DFT results

compound & system & functional & remark & initial-state Zn 1s core-level shift (CLS) from the mean Zn binding energy in the defect-free film [eV] & Zn 1s binding energy shift without final-state effects, relative to the same atom in the absence of the defect [eV] \\
\hline
amorphous InGaZnO$_4$ & Zn atom (bonded to 4 O; 2.86 Å from the defect) at interstitial H (charge -1; as a hydroxyl; nearest metals Zn at 2.4 Å, Ga at 2.5 Å, Ga at 2.7 Å, Zn at 2.9 Å and Zn at 2.9 Å) & r2SCAN & not checked against measurements; a learned potential made the glass; it may ionize in a larger cell; metals trap two of the electrons, and in HSE06 such forms are almost never as stable as charge +1; without the cell's charged background, about 0.2 eV higher per unit of positive charge; with the core hole its sign may differ & 0.29 & 0.19 \\